First-principles data

We ran DFT-PBE on ZrTiO4 (zirconium titanium oxide) (P21, monoclinic) and found that its volume per atom is 11 Å3/atom.
When the (11-20) surface plane of Al2SbP (R3m, rhombohedral) (8.2 Å thin film) is calculated with PBE+D2 (remark: doubtful: it includes the strain energy of another functional's geometry), the surface energy γ is 0.7 J m-2.
We ran hybrid DFT (HSE06) on an atomically thin sheet of SnBiSbTe4 (R3m, rhombohedral) (1L) and found that its calculated band gap is 0.9 eV.
When substitutional phosphorus on the sulfur site (PS) in ZnCo2S4 (zinc cobalt sulfide) (I41/amd, tetragonal) (1/16 substitution) is calculated with DFT-PBEsol, the calculated largest energy gap near the Fermi level is 0.283 eV and the calculated gap between the highest occupied and lowest unoccupied levels is 0.000 eV.
We ran PBE+D3(BJ) on a neutral Mg vacancy in Li2Mg (Cmcm) (36-atom cell, Li-rich) (remark: doubtful: it includes the strain energy of another functional's geometry) and found that its formation energy is 0.8 eV.
We ran DFT-PBE on substitutional nickel on the iron site (NiFe) in TiFeO3 (titanium iron oxide) (R3c, rhombohedral) (1/8 substitution) and found that its unit cell dimension a is 5.098 angstrom, its lattice parameter c is 13.87 angstrom, its mean dopant-site bond length (CN = 6) is 2.079 angstrom and its volume change per atom is -0.122 %.
When the (10-10) surface of Ni2In3 (P-3m1) (3.8 Å film) is calculated with DFT-PBE, the mean distance to the closest neighbouring atom is 2.508 angstrom, the geometric slab thickness excluding atomic radii is 2.897 angstrom and the shortest interatomic distance is 2.405 angstrom.
We ran DFT (LDA) on the (100) surface plane of SnCd2Te3 (tin cadmium telluride) (I4/mmm, tetragonal) (8.8 Å thin film) (remark: doubtful: it includes the strain energy of another functional's geometry) and found that its surface energy γ is 0.4 J m-2.
When a neutral Mg-on-Cd antisite in MgCdS2 (R-3m) (28-atom cell, from the pure elements) is calculated with MACE-MPA-0 (machine-learned potential), the formation energy is -1.9 eV.
When an atomically thin sheet of CrOCl (Pmmn, orthorhombic) (1L) is calculated with rVV10, the directional harmonic mean hole mass ⟨1/mh*⟩⁻¹ is 0.739 mₑ and the largest local magnetic moment (spin contribution) is 2.400 μ_B.
We ran PET-OMat-S+D3(BJ) (machine-learned potential) on an atomically thin sheet of InGa3Se4 (indium gallium selenide) (Cm, monoclinic) (1L) and found that its E_form is -0.5 eV/atom.
We ran DFT-PBEsol on the (010) surface plane of BaGa2As2 (barium gallium arsenide) (P21/c, monoclinic) (9.9 Å thin film) and found that its electron affinity (EA) is 2.7 eV.